Simulation summary

Pt3Ni4Cu intermetallic in I4/mmm, under 15 GPa by GGA-PBEsol => atomic volume 11.7 Å3/atom
C2 Fe4 Ge1 Sc2 Si1 in Amm2 by GGA-PBEsol => atomic volume 12.1 Å3/atom